Calculated properties

When barium metatantalate (BaTa<sub>2</sub>O<sub>6</sub>) [Fm-3m] is calculated with PET-OMAD, the rise of pressure for each kelvin at fixed volume and 300 K by a learned potential is 1.74 MPa/K. When ScAl(BO<sub>3</sub>)<sub>2</sub> [R-3] is calculated with PET-OMAD, the rise of pressure for each kelvin at fixed volume and 300 K by a learned potential is 2.43 MPa/K.